We ran r2SCAN+D3(BJ) on a two-dimensional (2D) nanosheet of Nb1 S6 W2 (Cm) (number of layers: 2) and found that its work function is 5.97 eV.
When a two-dimensional (2D) nanosheet of tungsten disulphide is calculated with GGA-PBEsol, the electron affinity is 3.80 eV.
We ran PET-OMat-S (machine-learned potential) on a Cd<sub>Ag</sub> center in Ag2 Ga1 Li1 (Fm-3m) (1 out of 16) and found that its substitution energy is 0.11 eV.
We ran GGA-PBEsol on the (100) surface of CuBiS2 (Pnma) (9.2 Å film) and found that its mean distance to the nearest neighbour is 2.356 Å, its distance between the film's outermost nuclei is 7.829 Å and its shortest distance between two atoms is 2.184 Å.
When Cd2 Hg3 Se2 Te3 (Cm) is calculated with r2SCAN+rVV10 (remark: doubtful: it includes the strain energy of another functional's geometry), the energy of formation is -0.34 eV per atom.
When Cd2 S1 Se1(100) (P4/nmm) (d<sub>slab</sub> = 8.0 Å) is calculated with r²SCAN, the electron affinity is 4.48 eV.
We ran PBE+D3(BJ) on S1 Se1 W1 (Pm) and found that its volume is 18.6 Å³ per atom.
When Mo1 N1 W1 (I-4m2) is calculated with r²SCAN, the volume is 12.1 Å³ per atom.
We ran GGA-PBE on a slab cut parallel to the (010) plane of Al1 As1 Ba2 (thickness t ≈ 8 Å (ordered-cell indices)) and found that its density of states within about 0.2 eV of the Fermi level is 1.013 states/eV per atom.
We ran BLYP on rutile-type tungsten dioxide and found that its density of states within about 0.2 eV of the Fermi level is 0.252 states/eV per atom.
We ran GGA-PBE on the (110) surface of B2 CoTi (Pm-3m) (8.4 Å film) and found that its mean distance to the nearest neighbour is 2.481 Å, its distance between the film's outermost nuclei is 6.408 Å and its shortest distance between two atoms is 2.377 Å.
When a neutral H<sub>i</sub> center in wurtzite boron phosphide (72-atom host supercell) is calculated with LDA, the largest shift of a host atom is 0.153 Å.
When a neutral V<sub>O</sub> center (site 1 of 6) in Al3 Ga1 O6 (Cm) (30-atom host supercell) is calculated with GGA-PBE, the mean outward shift of the defect site's first shell of neighbours is -0.065 Å and the largest shift of a host atom is 0.437 Å.
We ran RPBE on Ru2Al3 (I4/mmm) and found that its density of states within about 0.4 eV of the Fermi level is 0.312 states/eV per atom.
We ran r²SCAN on chromium difluoride(001) (P2<sub>1</sub>/c) (d<sub>slab</sub> = 7.1 Å) and found that its theoretical band gap is 0.00 eV.
When C1 N5 Ti6 (C2/m) is calculated with GGA-PBE, the energy of formation is -1.62 eV per atom.